Simulation summary

crystal, symmetry, method, formation energy [eV per atom]
Li₄Cu₂SbP, Pmn2₁, r²SCAN, -0.4
Hf₂Be₃Bi, R3̄m, r²SCAN+rVV10, -0.1